Within DFT-PBEsol, a neutral Al interstitial in URuAl [P-62m] (27-atom cell) is found to have a DOS within ~0.4 eV of E_F of 1.567 states/eV per atom, a spin polarisation in the vicinity of the Fermi level of 27.15 %, a total magnetic moment per cell of 8.828 Bohr magnetons and a largest atomic spin magnetic moment of 1.422 Bohr magnetons.

hexagonal MnMoP2 [P63/mmc] was studied in DFT-PBEsol, where its frequency of the lowest Γ-point optical mode (negative values denote imaginary frequencies) equals 139.1 cm-1.